Computed values

in-layer Si interstitial defect in free-standing ML 2H-WS<sub>2</sub> by r2SCAN+rVV10 (remark: the same atoms are lower as another defect; such values missed their lab check) => transition level above valence band (+1/0) 0.28 eV, transition level below conduction band (+1/0) 1.69 eV, transition level relative to the vacuum level (+1/0) -5.67 eV, transition level above valence band (0/-1) 2.03 eV, transition level below conduction band (0/-1) -0.05 eV, transition level relative to the vacuum level (0/-1) -3.93 eV